Computed values

Si–O bond cleavage in the low-k organosilicate cluster model Si(CH3)(OH)2–OSiH3 by F⁻ with NH4⁺ in aqueous solution, 3 further explicit waters, etchant at 1 mol/L, its parts already together, associative path | ωB97M-V/C-PCM//B3LYP-D4 (remark: this method missed its lab check; the change with temperature is unreliable) | log10(k_Eyring/s⁻¹) per bond at 80 °C with 1 mol/L pre-associated etchant 1.5